Simulation summary

r2SCAN ΔSCF predicts that the cadmium-hydrogen pair (Cd_Ga–Hᵢ) in zinc-blende GaP (charge 0, atom: P with 1 H at 1.40 Å and 3 Ga at 2.36 Å, 1.4 Å from the defect) (remark: such values missed their lab check, which had only other elements; one k-point can split like atoms by about 0.3 eV) has an E_B(P 2p) − E_B(P 2p, perfect crystal) of 0.62 eV, an initial-state contribution to the P 2p core-level shift relative to the perfect crystal of 0.41 eV and a core-hole screening component of the phosphorus 2p XPS chemical shift vs. the defect-free crystal of 0.21 eV. HSE06 ΔSCF on r2SCAN geometries gives the aluminum-phosphorus pair (Al_Si–P_Si) in tetragonal ZrSiO₄ (I4₁/amd) (charge 0, atom: P with 4 O at 1.54 Å, part of the defect) (remark: such values missed their lab check, which had only other elements) a P 2p core-level binding energy shift relative to substitutional P on the Si site in charge state +1 of -0.28 eV. HSE06 ΔSCF on r2SCAN geometries predicts that the beryllium-vacancy pair (Be_In–Vac_P) in zinc-blende InP (F-43m) (charge +2, atom: P with 1 Be at 2.14 Å and 3 In at 2.57 to 2.59 Å, 2.1 Å from the defect) (remark: such values missed their lab check, which had only other elements; one k-point can split like atoms by about 0.3 eV) has an E_B(P 2p) − E_B(P 2p, perfect crystal) of 0.36 eV. HSE06 ΔSCF on r2SCAN geometries gives the beryllium-phosphorus pair (Be_Si–P_C) in 4H-SiC (4H polytype, charge -1, on the Si site with 4 C at 1.89 to 1.90 Å and the C site with 4 Si at 1.89 Å, atom: P with 1 Be at 2.05 Å and 3 Si at 2.14 Å, part of the defect) (remark: such values missed their lab check, which had only other elements) a P 2p core-level binding energy shift relative to substitutional P on the Si site in charge state +1 of -4.57 eV.